Simulation summary

## ScSbGe₂Se₅ (space group P3m1)
DFT-r2SCAN results
remark: doubtful: it includes the strain energy of another functional's geometry
energy of mixing from Sc2Ge2Se5 and Sb2Ge2Se5 in the P-3m1 structure: -6.610 meV/atom